Calculated properties

| Crystal | Symmetry | Theory | Remark | Total-energy difference E − E(ordered P-31c) [meV atom⁻¹] |
|---|---|---|---|---|
| YGeTaO6 | P-31m | DFT (LDA) | doubtful: it includes the strain energy of another functional's geometry | 10.57 |